Compound; Space group; Functional; Remark; Formation energy [eV/atom]
Ru2YSi2; I4/mmm; MACE-MPA-0 (machine-learned potential); -; -0.9
CrNbCSi; Pmm2; DFT-PBE; -; 0.0
PdMgO2; Pmna; DFT-PBEsol; doubtful: it includes the strain energy of another functional's geometry; -1.5
NbV2WSi8; Pmmm; DFT-PBE; -; -0.4
GeTi2SnS6; P4/mmm; PET-OMAD-S (machine-learned potential); -; -0.6
Ni4CuAl5; P4/m; TPSS; -; -0.6
SnNi3Nb3GeSi2; Pm; DFT-PBEsol; -; -0.4
MoW2S4Se2; Cm; DFT (LDA); doubtful: it includes the strain energy of another functional's geometry; -0.9